- TiCo4Cu in F-43m: DFT (LDA) density of states within about 0.4 eV of the Fermi level 1.340 states/eV per atom, spin polarisation near the Fermi level -48.78 %, largest spin moment on one atom 1.053 μB